Computed values

When monoclinic Ga6Te3SeS2 (Cm, No. 8) is calculated with LDA, the calculated largest energy gap near the Fermi level is 1.108 eV and the calculated HOMO-LUMO energy gap ΔE_HL is 1.108 eV. We ran r2SCAN on v_Si^0 in orthorhombic HfGeSi2O8 (Immm, No. 71) (48-atom host supercell) (remark: doubtful: the moment doesn't fit the electron count, so bands are partly filled on this k-mesh) and found that its total spin moment m_s of the cell is 2.913 Bohr magnetons and its max. atomic spin moment m_s is 0.642 Bohr magnetons.